At the r²SCAN+rVV10 level, one Mo atom on defect-free freestanding single-layer 1T-HfSe2 (remark: not checked against measurements) shows a barrier to pass through the sheet from where it lands of 2.04 eV.
According to RPBE on r²SCAN+rVV10 geometries, Ni adatom on freestanding perfect graphene, biaxially stretched by 2% (remark: not checked against measurements) has a barrier to pass through the sheet from where it lands of 7.31 eV.